Calculated properties

Calculations on a scandium–hydrogen defect pair ($\mathrm{Sc_{Hf}}$–$\mathrm{H_{i}}$) in monoclinic HfO$_2$ in P2$_1$/c (spin state with total moment 1 μB for defect charge +1 and 0 μB for defect charge 0) with HSE06 + one-dimensional multiphonon theory (remark: the host also self-traps holes; from an extrapolated curve; near or past the s-wave limit, so it only shows fast capture; such values missed their lab check badly, and real capture can be far faster) yield a direct multiphonon capture cross-section at 300 K (hole capture at charge 0) of 1.2e-15 cm², a direct multiphonon capture cross-section at 150 K (hole capture at charge 0) of 2.3e-16 cm², a direct multiphonon capture cross-section at 450 K (hole capture at charge 0) of 2.6e-15 cm², a direct multiphonon capture coefficient at 300 K (hole capture at charge 0) of 7.9e-09 cm³/s and an activation energy of the capture cross-section near 300 K (hole capture at charge 0) of 0.06 eV.